Calculated properties

Q: What does DFT-r2SCAN give for Ti occupying an Al site at the coincidence-site-lattice Σ7 (321)[1̄11] symmetric tilt boundary in CsCl-type NiAl (most stable site, one solute atom per 0.92 nm²)?
A: The shortest Ti-Ni distance from the solute is 2.44 angstrom, the shortest Ti-Al distance from the solute is 2.73 angstrom, the Bader charge of the Ti solute is 1.41 e and the Voronoi volume of the Ti solute is 13.7 Å³.